As3GeSbSiZn2 (P1); r2SCAN; E_f: -0.18 eV atom⁻¹
Ba4SrO5 (I4/m); r²SCAN+D4; E_f: -2.83 eV atom⁻¹
YInNb2O8 (P2); LDA (remark: doubtful: it includes the strain energy of another functional's geometry); E_f: -3.11 eV atom⁻¹
CoS2Ti (P-31m); r2SCAN; E_f: -1.09 eV atom⁻¹
AgLaOS (Cmme); WC; E_f: -2.09 eV atom⁻¹
F6SiSr (Fm-3m); LDA; E_f: -3.75 eV atom⁻¹
Ir4Ru (R-3m); SevenNet-l3i5 (machine-learned potential); E_f: -0.01 eV atom⁻¹
Br3ClFr2K2 (Pm); PBEsol; E_f: -1.85 eV atom⁻¹